| Formula | Space group | Case | Method | Calculated VBM–CBM gap [eV] |
|---|---|---|---|---|
| scheelite-type silver pertechnetate | - | - | HSE06 | 2.74 |
| Cd2Cl3 | C2/m | - | r²SCAN+rVV10 | 2.65 |
| Hg$_{4}$Ti | Im-3m | - | PBEsol | 0.00 |
| Th$_{3}$Sb$_{2}$Te | P4/mmm | - | r2SCAN | 0.00 |
| In$_{2}$LiPS$_{2}$ | P-4m2 | start: r²SCAN | GW (G0W0@r²SCAN) | 2.30 |
| Ca$_{2}$GeI$_{6}$ | R-3 | - | HSE06 | 4.02 |
| SnKO$_{2}$F | P4/mmm | - | HSE06 | 1.54 |
| SnTi$_{3}$Zn$_{8}$O$_{16}$ | Pm | - | HSE06 | 3.44 |
| K$_{2}$TeSe$_{2}$ | Cmc2$_{1}$ | - | HSE06 | 1.33 |
| magnesium carbodiimide | R3m | - | HSE06 | 5.04 |
| TiCuKTe$_{3}$ | C222$_{1}$ | - | HSE06 | 1.36 |
| ScZr2O5Br | Pmn21 | - | GW (G0W0@r²SCAN) | 4.91 |